First-principles data

WRuO4 (Cmmm), (100) surface, 10.2 Å film by DFT (LDA) -> work function 5.88 eV